Calculated properties

formula	space group	theory	remark	maximum zone-center phonon frequency (no LO-TO splitting) [cm⁻¹]
HgZnTe2	R3m	r2SCAN meta-GGA	without LO-TO splitting	170